Crystal & System & Theory & Remark & Result \\
\hline
3C-SiC (F-43m) with Al on 3.12% of the Si sites (1.5×10²¹ cm⁻³) & periodic array of neutral dopants, at the undoped r2SCAN lattice, no spin-orbit coupling & TASK on r2SCAN geometries & not checked against measurements & distance of E$_{F}$ below the VB edge (undoped host, equal number of holes, jellium countercharge) 0.165 eV \\
In-doped Si$_{3}$Ge (P-4m2, 6.25% of Ge sites substituted, 7.5×10²⁰ cm⁻³) & neutral dopants arranged periodically in an ordered alloy, fixed undoped r2SCAN cell, without spin-orbit interaction & LAK on r2SCAN geometries & not checked against measurements & distance of E$_{F}$ below the VB edge (undoped host, equal number of holes, jellium countercharge) 0.278 eV \\
P63mc 4H-SiC with 1.56% substitution of Si by B (7.6×10²⁰ cm⁻³) & neutral dopant in a periodic supercell, hexagonal site with 4 C neighbors, undoped r2SCAN lattice parameters, 3m site symmetry, without SOC & TASK on r2SCAN geometries & not checked against measurements; another form is close in energy, and other methods may prefer it & hole Fermi energy measured down from the top of the valence band 0.132 eV; conduction band edge energy measured from the Fermi level 3.046 eV \\
Ta-doped 2H-MoSe$_{2}$ (P63/mmc) with 3.12% of Mo sites substituted (5.0×10²⁰ cm⁻³) & periodically doped bulk layered solid, neutral dopants, cell held at the pristine r2SCAN+rVV10 size and shape, no spin-orbit interaction & TASK on r2SCAN+rVV10 geometries & not checked against measurements; the sampled k-points may miss some valleys & distance of E$_{F}$ below the VB edge (undoped host, equal number of holes, jellium countercharge) 0.253 eV \\
InP (F-43m) with Mg on 6.25% of the In sites (1.2×10²¹ cm⁻³) & periodic array of neutral dopants, at the undoped r2SCAN+rVV10 lattice, no spin-orbit coupling & LAK on r2SCAN geometries & not checked against measurements & energy of the VBM above the Fermi level for the undoped host at the same hole concentration, assuming rigid bands 0.258 eV; Fermi-level DOS of the undoped crystal in the rigid-band approximation (RBA) at the same hole density p 7.5e+21 per eV per cm³ \\
V-doped 2H-MoS$_{2}$ (P63/mmc) with 2% of Mo sites substituted (3.7×10²⁰ cm⁻³) & periodically doped bulk layered solid, neutral dopants, cell held at the pristine r2SCAN+rVV10 size and shape, no spin-orbit interaction & r2SCAN on r2SCAN+rVV10 geometries & not checked against measurements & energy of the VBM above the Fermi level for the undoped host at the same hole concentration, assuming rigid bands 0.241 eV; Fermi-level DOS of the undoped crystal in the rigid-band approximation (RBA) at the same hole density p 2.3e+21 per eV per cm³ \\
Ge-doped InAs (F-43m, 6.25% of As sites substituted, 1.1×10²¹ cm⁻³) & neutral dopants in a periodic supercell, lattice constants fixed at the undoped r2SCAN+rVV10 values, without SOC & LAK on r2SCAN geometries & not checked against measurements & energy of the VBM above the Fermi level for the undoped host at the same hole concentration, assuming rigid bands 0.273 eV; Fermi-level DOS of the undoped crystal in the rigid-band approximation (RBA) at the same hole density p 6.5e+21 per eV per cm³ \\
C-doped InAs (F-43m, 6.25% of As sites substituted, 1.1×10²¹ cm⁻³) & neutral dopants in a periodic supercell, lattice constants fixed at the undoped r2SCAN+rVV10 values, without SOC & TASK on r2SCAN geometries & not checked against measurements & energy of the VBM above the Fermi level for the undoped host at the same hole concentration, assuming rigid bands 0.292 eV; Fermi-level DOS of the undoped crystal in the rigid-band approximation (RBA) at the same hole density p 6.1e+21 per eV per cm³ \\